Simulation summary

| Compound | System | Theory | Remark | Quadrupole coupling C_Q of ¹⁷O [MHz] |
|---|---|---|---|---|
| amorphous 4:2:3 indium-gallium-zinc oxide | O atom (bonded to 3 In and 1 Ga at 2.12 to 2.29 Å), defect-free, quenched sample 3 | HSE06 on r2SCAN geometries | such values missed their lab check; a learned potential made the glass | 2.27 |
| amorphous form of InGaZnO4 | O atom (bonded to 2 Ga and 1 Zn; 2.92 Å from the defect) at an O vacancy holding one H (charge -1; as H on metal; the missing O was bonded to 1 Ga and 3 Zn; nearest metals Zn at 1.8 Å, Zn at 1.9 Å, Zn at 2.0 Å, Ga at 3.0 Å and In at 3.3 Å) | HSE06 on r2SCAN geometries | such values missed their lab check; a learned potential made the glass; it may ionize in a larger cell; metals trap two of the electrons, and in HSE06 such forms are almost never as stable as charge +1; the sign means little, as η is near 1 | 4.95 |